Simulation summary

We ran HSE on chromium antimony trisulfide(001) in Pnma (18.8 Å film) and found that its mean nearest-neighbour (NN) spacing is 2.428 Å, its film thickness (nucleus to nucleus) is 18.50 Å and its minimum nearest-neighbour distance is 2.347 Å.
When strontium peroxide(010) in Immm (10.9 Å film) is calculated with HSE, the mean nearest-neighbour (NN) spacing is 1.811 Å, the film thickness (nucleus to nucleus) is 10.05 Å and the minimum nearest-neighbour distance is 1.469 Å.
When La5Se4S(110) in I4/mmm (9.0 Å film) is calculated with r²SCAN, the mean nearest-neighbour (NN) spacing is 2.932 Å, the film thickness (nucleus to nucleus) is 6.435 Å and the minimum nearest-neighbour distance is 2.761 Å.
We ran GGA-PBEsol on a slab cut parallel to the (100) plane of InBiS2 (about 12 Å thick (on the ordered crystal's own axes), with Se for the outermost S) and found that its mean nearest-neighbour (NN) spacing is 2.620 Å, its thickness between the outermost atoms is 11.30 Å and its nearest-neighbour distance from a substitution site to the rest of the slab is 2.649 Å.
We ran r²SCAN on the (100) surface of Ba2GaAsP in Pmmn (6.4 Å film) and found that its mean nearest-neighbour (NN) spacing is 2.713 Å, its film thickness (nucleus to nucleus) is 4.712 Å and its minimum nearest-neighbour distance is 2.248 Å.
We ran r²SCAN on the (010) surface of W2Mo2Co in Cm (4.7 Å film) and found that its mean nearest-neighbour (NN) spacing is 2.489 Å, its film thickness (nucleus to nucleus) is 3.139 Å and its minimum nearest-neighbour distance is 2.414 Å.
We ran HSE on Mg2CdZn2Te5(100) in I-4m2 (6.7 Å film) and found that its mean nearest-neighbour (NN) spacing is 2.689 Å, its film thickness (nucleus to nucleus) is 4.896 Å and its minimum nearest-neighbour distance is 2.621 Å.
We ran r²SCAN on ZrNiGe(100) in Pnma (6.5 Å film) and found that its mean nearest-neighbour (NN) spacing is 2.441 Å, its film thickness (nucleus to nucleus) is 6.074 Å and its minimum nearest-neighbour distance is 2.311 Å.
We ran GGA-PBEsol on a slab cut parallel to the (110) plane of lanthanum monoxide (about 10 Å thick, with Er for the outermost La) and found that its mean nearest-neighbour (NN) spacing is 2.218 Å, its thickness between the outermost atoms is 8.570 Å and its nearest-neighbour distance from a substitution site to the rest of the slab is 2.119 Å.
When Mn5Rh(10-10) in P-62m (7.5 Å film) is calculated with GGA-PBEsol (remark: doubtful), the mean nearest-neighbour (NN) spacing is 2.412 Å, the film thickness (nucleus to nucleus) is 6.762 Å and the minimum nearest-neighbour distance is 2.347 Å.
When TaNb9(101) in P4/mmm (9.6 Å film) is calculated with r²SCAN, the mean nearest-neighbour (NN) spacing is 2.736 Å, the film thickness (nucleus to nucleus) is 8.645 Å and the minimum nearest-neighbour distance is 2.665 Å.
When SrRu2GeAs(100) in I4mm (8.5 Å film) is calculated with r²SCAN, the mean nearest-neighbour (NN) spacing is 2.562 Å, the film thickness (nucleus to nucleus) is 6.615 Å and the minimum nearest-neighbour distance is 2.367 Å.
We ran GGA-PBEsol on a slab cut parallel to the (11-20) plane of La2PtPd (about 8 Å thick ({110} on the underlying cubic axes), with Y for the outermost La) and found that its mean nearest-neighbour (NN) spacing is 2.774 Å, its thickness between the outermost atoms is 6.358 Å and its nearest-neighbour distance from a substitution site to the rest of the slab is 2.725 Å.
We ran HSE on BaInAlTe4(101) in P4/nbm (8.1 Å film) and found that its mean nearest-neighbour (NN) spacing is 2.727 Å, its film thickness (nucleus to nucleus) is 7.444 Å and its minimum nearest-neighbour distance is 2.458 Å.
When Ca5Ag(101) in P4/mmm (11.0 Å film) is calculated with r²SCAN, the mean nearest-neighbour (NN) spacing is 3.342 Å, the film thickness (nucleus to nucleus) is 10.02 Å and the minimum nearest-neighbour distance is 2.971 Å.
We ran GGA-PBEsol on CrFeCo2(100) in I-4m2 (3.5 Å film) and found that its mean nearest-neighbour (NN) spacing is 2.341 Å, its film thickness (nucleus to nucleus) is 2.654 Å and its minimum nearest-neighbour distance is 2.223 Å.
We ran r²SCAN on LaPtAuAl2(100) in P4/nmm (6.6 Å film) and found that its mean nearest-neighbour (NN) spacing is 2.659 Å, its film thickness (nucleus to nucleus) is 4.625 Å and its minimum nearest-neighbour distance is 2.459 Å.
We ran HSE on CdNiF4(010) in Cmmm (10.4 Å film) and found that its mean nearest-neighbour (NN) spacing is 2.058 Å, its film thickness (nucleus to nucleus) is 9.475 Å and its minimum nearest-neighbour distance is 1.971 Å.
We ran r²SCAN on the (11-20) surface of TiAuAl in P-6m2 (4.3 Å film) and found that its mean nearest-neighbour (NN) spacing is 2.691 Å, its film thickness (nucleus to nucleus) is 2.632 Å and its minimum nearest-neighbour distance is 2.645 Å.
When Bi3AsSe2(010) in C2/c (6.9 Å film) is calculated with r²SCAN, the mean nearest-neighbour (NN) spacing is 2.857 Å, the film thickness (nucleus to nucleus) is 4.803 Å and the minimum nearest-neighbour distance is 2.787 Å.
We ran r²SCAN on V8Mo(101) in I4/mmm (11.3 Å film) and found that its mean nearest-neighbour (NN) spacing is 2.477 Å, its film thickness (nucleus to nucleus) is 9.987 Å and its minimum nearest-neighbour distance is 2.376 Å.
We ran r²SCAN on Co2PtNi(100) in I4/mmm (7.2 Å film) and found that its mean nearest-neighbour (NN) spacing is 2.495 Å, its film thickness (nucleus to nucleus) is 5.475 Å and its minimum nearest-neighbour distance is 2.478 Å.
We ran HSE on Ag2GeSSe2(010) in Cmc21 (7.1 Å film) and found that its mean nearest-neighbour (NN) spacing is 2.365 Å, its film thickness (nucleus to nucleus) is 4.632 Å and its minimum nearest-neighbour distance is 2.106 Å.
We ran r2SCAN+D3(BJ) on a sheet of Hf3ZrS4Te4 in Pm (1 layer) and found that its mean nearest-neighbour (NN) spacing is 2.645 Å, its thickness between the outermost atoms is 4.009 Å, its a-axis length is 3.770 Å and its length of lattice vector b is 13.13 Å.
When the (101) surface of Sc3PtNi2 in P4/mmm (12.0 Å film) is calculated with r²SCAN, the mean nearest-neighbour (NN) spacing is 2.662 Å, the film thickness (nucleus to nucleus) is 10.91 Å and the minimum nearest-neighbour distance is 2.498 Å.
We ran r²SCAN on HfZr5In6(001) in Immm (19.8 Å film) and found that its mean nearest-neighbour (NN) spacing is 3.111 Å, its film thickness (nucleus to nucleus) is 17.91 Å and its minimum nearest-neighbour distance is 3.057 Å.
When Pt4Pd4Bi(100) in I4/mmm (4.2 Å film) is calculated with r²SCAN, the mean nearest-neighbour (NN) spacing is 2.706 Å, the film thickness (nucleus to nucleus) is 2.731 Å and the minimum nearest-neighbour distance is 2.595 Å.
When HfZr2(001) in Cmcm (5.1 Å film) is calculated with r²SCAN, the mean nearest-neighbour (NN) spacing is 2.920 Å, the film thickness (nucleus to nucleus) is 2.513 Å and the minimum nearest-neighbour distance is 2.897 Å.
We ran r²SCAN on Y6MoSb2(10-10) in P-62m (21.0 Å film) and found that its mean nearest-neighbour (NN) spacing is 3.079 Å, its film thickness (nucleus to nucleus) is 19.28 Å and its minimum nearest-neighbour distance is 2.909 Å.
When the (11-20) surface of Cd5STe4 in R3m (9.0 Å film) is calculated with r²SCAN, the mean nearest-neighbour (NN) spacing is 2.705 Å, the film thickness (nucleus to nucleus) is 7.544 Å and the minimum nearest-neighbour distance is 2.484 Å.
When arsenopyrite-type FeAsSe(010) (5.8 Å film) is calculated with r²SCAN, the mean nearest-neighbour (NN) spacing is 2.289 Å, the film thickness (nucleus to nucleus) is 4.564 Å and the minimum nearest-neighbour distance is 2.264 Å.
When Zr3Al2(100) in P42/mnm (15.2 Å film) is calculated with r²SCAN, the mean nearest-neighbour (NN) spacing is 2.785 Å, the film thickness (nucleus to nucleus) is 14.17 Å and the minimum nearest-neighbour distance is 2.624 Å.